cubic nickel disilicide in Fm-3m, cubic, substrate-free layer, 3.11 nm thick, parallel to the (111) plane, 30 atomic layers, both faces Si-terminated and cut 0.78 Å above the next Ni layer, 300 K, current along [1-21]
functional: RPBE on rescaled r²SCAN geometries
remark: not checked against measurements
ballistic conductance per width: 19.9 G₀/nm
ballistic conductance per cross-sectional area: 0.488 ×10¹⁵ S/m²
ratio to the bulk's ballistic conductance per area: 0.787
ratio to the bulk's conductivity (at the same constant relaxation time): 0.652

β-Si3N4(0001) with 6.0 OH and 6.0 NH per nm², reaction O-H* + Ru(EtCp)(NC4H4) → O-Ru(EtCp)* + pyrrole (Ru(EtCp)(NC4H4) = (ethylcyclopentadienyl)(pyrrolyl)ruthenium), 1.50 nm² cell, gas at 10 Pa
functional: transition-state theory on r²SCAN+rVV10
remark: this method missed its lab check on sticking probabilities; the slab has a lower form
log10 of the net rate per site in s⁻¹, ignoring competing reactions (150 °C): -7.6
log10 of the net rate per site in s⁻¹, ignoring competing reactions (250 °C): -5.4
log10 of the net rate per site in s⁻¹, ignoring competing reactions (350 °C): -4.0
log10 of the net rate per site in s⁻¹, ignoring competing reactions (450 °C): -3.1

gaseous GeCl3(NHtBu), name: (tert-butylamino)trichlorogermane
functional: ωB97M-V//ωB97X-D3(BJ)
remark: not checked against measurements; the ion is at best metastable
adiabatic ionization energy: 8.78 eV

α-cristobalite SiO2(101) with 4.9 single silanols per nm², reaction O-SiPh(OMe)2* + H2O + H2O → O-SiPh(OH)(OMe)* + MeOH + H2O (co-reactant's ligand exchange; following O-H* + SiPh(OMe)3 → O-SiPh(OMe)2* + MeOH; the grafted Si is bonded to one O of the surface), 1.63 nm² cell
functional: rev-vdW-DF2//r²SCAN+rVV10
remark: r2SCAN+rVV10 missed its lab check on barriers; a higher saddle may lie on the way
activation barrier (from the adsorbed state): 1.22 eV
transition-state energy (relative to the separated reactants): -0.04 eV
reverse barrier (from the adsorbed products): 0.92 eV
overall barrier (largest rise from any state to a later one, desorption included): 1.32 eV